DFT results

With DFT-r2SCAN, we obtain for a (10-10) slab of ZrScN2 in R-3m (9.2 Å thick layer) a mean distance to the nearest neighbour of 2.133 Å, a distance between the film's outermost nuclei of 8.061 Å and a shortest distance between two atoms of 1.965 Å.